formula & space group & case & method & energy given off on taking up solid InSb [eV per formula unit of InSb] & InSb mass uptake (step 1) [%] \\
\hline
cubic OsTcHf2 & Fm-3m & species: InSb & DFT-r2SCAN & 0 & 0.0 \\